Relaxed structures from a DFT study of the reaction H2O(g) → OH* + H* (dissociative adsorption; OH goes to the In atom and H to the P atom) at two bonded surface atoms (bare In and bare P) on clean InP(111)A-2×2

They can include metastable forms and reference structures, such as a clean host or a free molecule. Learned potentials proposed many of the starting structures, and made any amorphous part.

A slab (H11In45OP48), relaxed in r2SCAN+rVV10 with the first 33 atoms held:
105
Lattice="14.4172 0 0 7.2086 12.4857 0 0 0 27.5" pbc="T T F"
H 7.209 0 6
H 3.604 2.081 6
H 10.813 2.081 6
H 14.417 4.162 6
H 3.604 6.243 6
H 10.813 6.243 6
H 7.209 8.324 6
H 10.813 10.405 6
H 18.022 10.405 6
P 0 0 7.43
P 7.209 0 7.43
P 3.604 2.081 7.43
P 10.813 2.081 7.43
P 7.209 4.162 7.43
P 14.417 4.162 7.43
P 3.604 6.243 7.43
P 10.813 6.243 7.43
P 7.209 8.324 7.43
P 14.417 8.324 7.43
P 10.813 10.405 7.43
P 18.022 10.405 7.43
In 2.403 0 8.28
In 9.611 0 8.28
In 6.007 2.081 8.28
In 13.216 2.081 8.28
In 2.403 4.162 8.28
In 9.611 4.162 8.28
In 6.007 6.243 8.28
In 13.216 6.243 8.28
In 9.611 8.324 8.28
In 16.82 8.324 8.28
In 6.007 10.405 8.28
In 13.216 10.405 8.28
P 2.462 0.001 10.833
P 9.613 0.001 10.799
P 5.98 2.03 10.835
P 13.189 2.131 10.834
P 2.404 4.161 10.8
P 9.671 4.162 10.834
P 13.188 6.192 10.834
P 5.978 6.291 10.834
P 9.613 8.324 10.799
P 16.881 8.322 10.832
P 5.979 10.355 10.834
P 13.188 10.457 10.833
In 12.037 0.001 11.632
In 1.191 2.061 11.633
In 8.4 2.101 11.632
In 4.829 4.16 11.634
In 8.399 6.223 11.629
In 15.609 6.261 11.629
In 12.039 8.325 11.627
In 8.4 10.426 11.628
In 15.61 10.383 11.625
In 4.806 0.001 11.815
In 12.015 4.161 11.814
In 4.807 8.324 11.812
P 12.004 0.002 14.189
P 1.216 2.091 14.187
P 8.415 2.071 14.19
P 4.794 4.158 14.191
P 15.625 6.231 14.186
P 8.417 6.252 14.184
P 12.006 8.329 14.182
P 8.415 10.398 14.184
P 15.627 10.413 14.177
P 4.804 0.002 14.339
P 12.015 4.161 14.339
P 4.807 8.324 14.336
In 0.003 0.005 15.006
In 7.208 4.162 15.007
In 14.421 8.325 15.001
In 10.788 2.043 15.135
In 14.464 4.158 15.13
In 3.584 6.204 15.131
In 10.794 6.286 15.123
In 7.255 8.325 15.127
In 10.79 10.369 15.132
In 17.999 10.443 15.129
In 14.459 12.481 15.124
In 3.588 2.117 15.156
P 14.417 0.003 17.609
P 7.211 4.171 17.607
P 14.42 8.322 17.605
P 10.658 1.838 17.727
P 3.451 2.342 17.728
P 14.721 4.162 17.716
P 3.46 5.987 17.717
P 10.671 6.519 17.708
P 7.515 8.332 17.712
P 10.655 10.143 17.716
P 17.874 10.667 17.715
P 14.713 12.467 17.689
In 2.587 0.004 17.795
In 13.127 2.24 17.79
In 9.797 4.184 17.771
In 13.131 6.086 17.78
In 5.922 6.41 17.778
In 17.004 8.327 17.784
In 5.919 10.251 17.782
In 13.119 10.554 17.781
In 5.914 1.918 17.905
H 7.265 1.411 20.25
O 6.495 1.997 20.276
H 6.855 2.883 20.409

A slab (H11In45OP48), relaxed in r2SCAN+rVV10 with the first 33 atoms held:
105
Lattice="14.4172 0 0 7.2086 12.4857 0 0 0 27.5" pbc="T T F"
H 7.209 0 6
H 3.604 2.081 6
H 10.813 2.081 6
H 14.417 4.162 6
H 3.604 6.243 6
H 10.813 6.243 6
H 7.209 8.324 6
H 10.813 10.405 6
H 18.022 10.405 6
P 0 0 7.43
P 7.209 0 7.43
P 3.604 2.081 7.43
P 10.813 2.081 7.43
P 7.209 4.162 7.43
P 14.417 4.162 7.43
P 3.604 6.243 7.43
P 10.813 6.243 7.43
P 7.209 8.324 7.43
P 14.417 8.324 7.43
P 10.813 10.405 7.43
P 18.022 10.405 7.43
In 2.403 0 8.28
In 9.611 0 8.28
In 6.007 2.081 8.28
In 13.216 2.081 8.28
In 2.403 4.162 8.28
In 9.611 4.162 8.28
In 6.007 6.243 8.28
In 13.216 6.243 8.28
In 9.611 8.324 8.28
In 16.82 8.324 8.28
In 6.007 10.405 8.28
In 13.216 10.405 8.28
P 2.46 -0.001 10.836
P 9.608 0.001 10.8
P 5.976 2.033 10.836
P 13.185 2.132 10.835
P 9.668 4.162 10.836
P 16.818 4.163 10.798
P 13.183 6.193 10.835
P 5.978 6.294 10.836
P 9.608 8.325 10.799
P 16.875 8.325 10.836
P 20.392 10.355 10.835
P 13.185 10.456 10.834
In 12.035 0 11.631
In 1.189 2.061 11.63
In 8.397 2.101 11.635
In 4.826 4.163 11.631
In 8.398 6.224 11.635
In 15.604 6.262 11.63
In 12.035 8.326 11.63
In 8.396 10.424 11.631
In 15.605 10.386 11.632
In 4.805 0 11.815
In 12.012 4.161 11.817
In 4.805 8.322 11.815
P 11.999 0.002 14.185
P 8.415 2.073 14.192
P 15.622 2.089 14.186
P 4.792 4.162 14.185
P 15.621 6.235 14.186
P 8.415 6.251 14.19
P 11.998 8.322 14.184
P 8.414 10.392 14.187
P 15.622 10.417 14.189
P 4.805 0 14.34
P 12.011 4.161 14.342
P 4.805 8.323 14.341
In 7.205 4.162 15.011
In 14.412 8.326 14.999
In 21.621 12.483 15.001
In 7.251 0.003 15.139
In 10.788 2.043 15.145
In 3.58 2.119 15.132
In 14.459 4.162 15.128
In 17.997 6.203 15.131
In 10.789 6.278 15.14
In 7.251 8.32 15.138
In 10.79 10.365 15.131
In 17.998 10.443 15.131
P 7.189 4.162 17.6
P 14.411 8.327 17.602
P 21.621 12.483 17.604
P 7.5 0.006 17.726
P 10.667 1.818 17.719
P 3.44 2.341 17.717
P 14.72 4.162 17.717
P 17.858 5.982 17.717
P 10.666 6.499 17.712
P 7.499 8.32 17.725
P 10.656 10.142 17.718
P 17.864 10.665 17.718
In 5.903 1.928 17.787
In 13.125 2.237 17.771
In 13.124 6.085 17.769
In 5.904 6.396 17.788
In 16.995 8.323 17.779
In 20.326 10.246 17.782
In 13.118 10.564 17.781
In 9.788 12.483 17.778
In 9.762 4.157 17.893
O 9.745 4.249 20.323
H 10.138 5.103 20.544
H 10.344 3.575 20.667

A slab (H11In45OP48), relaxed in r2SCAN+rVV10 with the first 33 atoms held:
105
Lattice="14.4172 0 0 7.2086 12.4857 0 0 0 27.5" pbc="T T F"
H 7.209 0 6
H 3.604 2.081 6
H 10.813 2.081 6
H 14.417 4.162 6
H 3.604 6.243 6
H 10.813 6.243 6
H 7.209 8.324 6
H 10.813 10.405 6
H 18.022 10.405 6
P 0 0 7.43
P 7.209 0 7.43
P 3.604 2.081 7.43
P 10.813 2.081 7.43
P 7.209 4.162 7.43
P 14.417 4.162 7.43
P 3.604 6.243 7.43
P 10.813 6.243 7.43
P 7.209 8.324 7.43
P 14.417 8.324 7.43
P 10.813 10.405 7.43
P 18.022 10.405 7.43
In 2.403 0 8.28
In 9.611 0 8.28
In 6.007 2.081 8.28
In 13.216 2.081 8.28
In 2.403 4.162 8.28
In 9.611 4.162 8.28
In 6.007 6.243 8.28
In 13.216 6.243 8.28
In 9.611 8.324 8.28
In 16.82 8.324 8.28
In 6.007 10.405 8.28
In 13.216 10.405 8.28
P 2.46 0 10.834
P 9.612 0 10.799
P 5.978 2.031 10.835
P 13.188 2.131 10.835
P 2.403 4.162 10.8
P 9.669 4.162 10.835
P 13.188 6.193 10.834
P 5.979 6.291 10.835
P 9.611 8.323 10.8
P 16.879 8.323 10.833
P 5.979 10.353 10.833
P 13.187 10.454 10.834
In 1.191 2.061 11.632
In 8.398 2.101 11.631
In 4.828 4.161 11.633
In 8.399 6.223 11.634
In 15.608 6.262 11.631
In 12.037 8.323 11.631
In 8.399 10.423 11.631
In 15.608 10.384 11.628
In 19.247 12.484 11.628
In 4.805 -0.001 11.813
In 12.015 4.163 11.813
In 4.807 8.322 11.813
P 1.21 2.091 14.188
P 8.413 2.071 14.188
P 4.794 4.163 14.189
P 15.626 6.234 14.186
P 8.416 6.254 14.19
P 12.003 8.323 14.187
P 8.414 10.394 14.186
P 15.627 10.411 14.183
P 19.214 12.481 14.183
P 4.803 -0.001 14.337
P 12.017 4.164 14.337
P 4.807 8.322 14.336
In 0.002 0 15.007
In 7.208 4.163 15.011
In 14.417 8.323 15.006
In 10.794 2.042 15.113
In 3.585 2.119 15.139
In 14.464 4.163 15.134
In 3.583 6.206 15.138
In 10.792 6.281 15.137
In 7.25 8.324 15.139
In 10.788 10.366 15.133
In 18.002 10.438 15.134
In 14.458 12.479 15.122
P 0.002 0.001 17.609
P 7.208 4.165 17.612
P 14.416 8.325 17.608
P 10.686 1.85 17.696
P 3.454 2.342 17.722
P 14.733 4.174 17.717
P 17.869 5.986 17.721
P 10.666 6.513 17.72
P 7.507 8.329 17.722
P 10.647 10.14 17.716
P 17.868 10.669 17.713
P 14.696 12.476 17.706
In 2.585 0 17.795
In 5.917 1.93 17.807
In 13.151 2.244 17.793
In 9.788 4.177 17.805
In 13.128 6.086 17.794
In 5.915 6.403 17.799
In 17 8.328 17.797
In 20.33 10.252 17.802
In 13.109 10.548 17.789
H 10.016 0.711 19.864
H 16.061 12.294 20.113
O 9.51 0.326 20.592
